Simulation summary

According to r2SCAN meta-GGA, Am2O3 (americium sesquioxide) [P-3m1, No. 164] has an occupation n_6d per Am atom of 1.2, a VBM-referenced center of mass of the occupied Am 6d partial DOS of -4.70 eV, an occupation n_5f per Am atom of 6.2, a VBM-referenced center of mass of the occupied Am 5f partial DOS of -1.11 eV, an occupation n_2p per O atom of 4.7 and a VBM-referenced center of mass of the occupied O 2p partial DOS of -4.20 eV.

According to r2SCAN meta-GGA, HfP2 (hafnium diphosphide) [P4/nmm, No. 129] has an avg. Im ε_inter for λ from 800 to 2500 nm of 16.